First-principles data

AgBi2S3Cl (P21/m), (010) surface, 4.0 Å film | DFT (PBEsol) | surface energy: 0.28 J/m²
IrRh4Al5 (P4/mmm) | DFT (PBEsol) | mean density of states in a window of roughly ±0.4 eV centred on EF: 0.317 states/eV per atom
Sr2Cu3S4O (Imm2) | DFT-LDA | mean density of states in a window of roughly ±0.4 eV centred on EF: 0.527 states/eV per atom
W2TiMoTe8 (P1), Bi substituting for Mo, 1 in 4 | r2SCAN+rVV10 | ΔE_sub: 1.73 eV